Calculated properties

* initially bare Mo(110), then modified (added H: 7.2 per nm²), recoil ejection of H from the surface, kick along the outward normal to the H atom, which has 3 H-Mo bonds to the surface and is outermost, 0.84 nm² cell at 0 K, one trajectory after a recoil of 3.318 eV: r2SCAN molecular dynamics potential energy gained by the system at time 2.19 fs 0.51 eV, potential energy gained by the system at time 4.73 fs 1.52 eV, potential energy gained by the system at time 7.45 fs 2.33 eV, potential energy gained by the system at time 12.22 fs 2.88 eV, potential energy gained by the system at time 19.29 fs 3.08 eV